F-doped Σ11 (113)[11̄0] symmetric tilt grain boundary in bcc Mo, 1 solute atom per 0.99 nm² / RPBE (remark: the same calculation in r2SCAN missed its lab check) / ΔE_seg for the most stable segregation site, bulk Mo substitutional reference (negative = attractive): -2.47 eV
gas-phase reaction Si(CH3)3(N(CH3)2) + SiH(OSiH3)3 → SiH(CH3)3 + Si(OSiH3)3(N(CH3)2), second reactant: a molecular model of a hydride; surface modeled: silica / transition-state theory with Eckart tunneling on PW6B95-D3(BJ)//ωB97X-D3(BJ) (remark: not checked against measurements) / log10 of the bimolecular rate constant in cm³/(molecule·s) at 100 °C (high-pressure limit): -31.3 / log10 of the bimolecular rate constant in cm³/(molecule·s) at 200 °C (high-pressure limit): -28.4 / log10 of the bimolecular rate constant in cm³/(molecule·s) at 300 °C (high-pressure limit): -26.4 / log10 of the bimolecular rate constant in cm³/(molecule·s) at 400 °C (high-pressure limit): -25.0
a-InGaZnO₄ cooled at a rate of 3 × 10¹² K/s, O atom (neighbours Zn at 2.08 Å (which has 4 O), Ga at 2.13 Å (4 O), In at 2.16 Å (6 O), In at 2.17 Å (5 O); 2.52 Å from the defect) at interstitial H (charge -1; as H on metal; nearest metals Ga at 1.6 Å, Zn at 1.8 Å, Zn at 2.5 Å, Ga at 2.6 Å and Zn at 2.7 Å) / r2SCAN (remark: such values missed their lab check; a learned potential made the glass; usually not the lowest form at this charge) / C_Q(¹⁷O): 4.09 MHz / electric field gradient asymmetry parameter: 0.82
ZrO₂ in the tetragonal P42/nmc phase with 25% germanium substitution on the cation sublattice, σ = 0, single SQS configuration, Zr₂₄Ge₈O₆₄ / LDA (remark: the same calculation in r2SCAN+rVV10 missed its lab check; the tetragonal cell is distorted, and is tetragonal only on average) / direction-averaged clamped-strain static permittivity: 31.5 / lowest principal static dielectric constant at constant strain: 20.5 / intermediate principal static κ at fixed strain: 35.8 / largest principal static dielectric constant at fixed strain: 38.4
Σ51 (117)[1-10] symmetric tilt grain boundary in diamond-cubic Ge / HSE06 (remark: from thin grains and few k-points, so it can be tenths of an eV off; may depend on the cell's size) / computed Eg: 0.83 eV / highest occupied level vs. bulk VBM: -0.28 eV / lowest empty level relative to the bottom of the bulk conduction band: -0.16 eV
orthorhombic Hf0.5Zr0.5O2(100) on amorphous SiO2, Zr atom (bonded to 6 O at 2.03 to 2.23 Å; 2.5 Å from the defect's centre; 1.0 Å into the orthorhombic Hf0.5Zr0.5O2 from the interface) at an O vacancy (charge 0; 0.3 Å into the orthorhombic Hf0.5Zr0.5O2 from the interface) in a stack / PBEsol ΔSCF on HSE06 geometries (remark: atoms' shifts narrowly missed their lab check; one small model of the interface; the alloy is an ordered stand-in) / core-level Zr 3d binding-energy shift (relative to the mean line inside the orthorhombic Hf0.5Zr0.5O2 without the defect): -0.12 eV / initial-state part of the Zr 3d shift (relative to the mean line inside the orthorhombic Hf0.5Zr0.5O2 without the defect): -0.22 eV / final-state contribution to the Zr 3d core-level shift relative to the average line inside defect-free orthorhombic Hf₀.₅Zr₀.₅O₂: 0.10 eV
amorphous ternary oxide containing indium and zinc in a mole ratio of 1 to 3, H atom (neighbours Zn at 1.60 Å (which has 3 O), Zn at 1.82 Å (4 O); nearest O at 2.67 and 2.81 Å) at an O vacancy holding one H (charge +1; as H on metal; the missing O was bonded to 2 In and 2 Zn; nearest metals Zn at 1.8 Å, Zn at 2.3 Å, In at 2.5 Å, In at 2.6 Å and Zn at 2.8 Å) / LAK on r2SCAN geometries (remark: such values missed their lab check, which had only other elements; a learned potential made the glass) / ²H quadrupolar coupling constant (C_Q): 0.046 MHz / electric field gradient asymmetry parameter: 0.78
amorphous Si₅₂N₅₆H₁₆ (a model of Si-rich SiN:H at 13 at.% H concentration), reaction Si-Si + HF → Si-F + H-Si of one molecule with one Si-Si bond, at one 2.33 Å bond picked as typical, with the attacked Si bonded to 3 N and 1 Si, and the leaving Si to 2 N and 2 Si at angles of 102°, 111° and 134° to the bond, with the molecule beside it, before it reacts / r2SCAN+rVV10 (remark: the glass is a bond-switching model) / net Bader charge of the silicon atom under attack: 2.47 e / Bader charge of the leaving silicon: 1.44 e / net atomic charge of the molecule's F from Bader analysis: -0.82 e / partial charge (Bader) on the transferred H: 0.74 e
non-polar orthorhombic (Pbcn) HfO2 with B on 12.5% of the cation sites and compensating vacancies on 3.12% of the O sites, stress-free, one quasi-random Hf28B4O62 cell / r2SCAN+rVV10 / volume per cation: 35.66 Å3
InClI₂ → InI₂ + Cl (gas phase) / B2GP-PLYP-D3(BJ)//ωB97X-D3(BJ) (remark: not checked against measurements) / BDE(0 K): 3.52 eV
diamond cubic Si (Fd3̄m, No. 227), Hᵢ-Pt_Si, total magnetic moment 1 μB for q = 0 and 0 μB for q = -1 / HISS (remark: the spin is unsure; such values missed their lab check) / 0 K emission peak width (FWHM) for capture of a VBM hole by the -1 charge state: 0.11 eV
two-Si-backed N dangling-bond trap near Si₃N₄ on polar-face GaN, 5.5 Å into the amorphous Si3N4 from interface 1, the Ga face, (0001), of GaN against Si3N4, total charge 0, reaction: N• + H2 → N-H + H / r2SCAN + transition-state theory with a kT/h prefactor (remark: one path at one site in one model; the released atom ends up bonded, not free; not checked against measurements) / log10 kr (s⁻¹, ZPE-corrected, T = 125 °C): 0.2 / log10 kr (s⁻¹, ZPE-corrected, T = 400 °C): 5.6
surface reaction (CH₃)₃CNH₂_ads → CH₃C(CH₂)(CH₃)NH₂_ads + H_ads on single-crystal Cu(111) / harmonic transition-state theory on RPBE//rev-vdW-DF2 / log10(k1/s⁻¹), forward step, T = 200 °C: -4.9 / log10(k1/s⁻¹), forward step, T = 300 °C: -1.9 / log10(k1/s⁻¹), forward step, T = 400 °C: 0.2 / lg(k_rev/s⁻¹) at 300 °C, site-normalised, unit coverages: 7.2 / log10 of the reaction probability per incident gas molecule at 300 °C: -19.7
CaSi (Cmcm, No. 63), randomly located calcium vacancy defects (V_Ca), defect-to-lattice-site ratio 6.2:100, corresponding to 12% of the calcium positions / PBEsol / RMS atomic displacement from lattice sites: 0.12 Å / largest principal strain against the perfect crystal at equal volume (in any cell, uncertain by up to 2 points): 0.8 %
HfSiO₄ (I4₁/amd, No. 141), S_O defect / r2SCAN / d_min(S–O), q = +4: 1.63 Å / displacement of S from the lattice site in charge state +4: 1.07 Å / d_min(S–O), q = +2: 1.70 Å / displacement of S from the lattice site in charge state +2: 0.79 Å / d_min(S–Si), q = +1: 2.06 Å / displacement of S from the lattice site in charge state +1: 0.14 Å
SrF2(111), reaction Sr* + 2 F* + 2 H(Me2amd)(g) → Sr vacancy + Sr(Me2amd)2(g) + 2 HF(g) (Me2amd = N,N'-dimethylacetamidinate) at a top Sr atom (originally bonded to 7 F), 1.29 nm² cell / ωB97M-V//r2SCAN+rVV10 (remark: r2SCAN+rVV10 missed its lab check on which materials etch) / total reaction energy per atom removed: 7.67 eV